Calculated properties

- Pb4SnSe5 [I4/mmm], +1% biaxial strain in the (001) plane: GGA-PBE lattice constant a 4.420 Å, lattice constant c 30.88 Å, density 7.388 g/cm³, mean distance to the nearest neighbour 3.066 Å, shortest distance from Pb to its first shell of neighbours 3.067 Å, longest distance from Pb to its first shell of neighbours 3.135 Å
- Nb5O12 [C2], +1.6% biaxial strain in the (100) plane: GGA-PBE lattice constant a 11.39 Å, lattice constant b 8.090 Å, lattice constant c 6.725 Å, density 3.716 g/cm³, mean distance to the nearest neighbour 1.860 Å, shortest distance from Nb to its first shell of neighbours 1.816 Å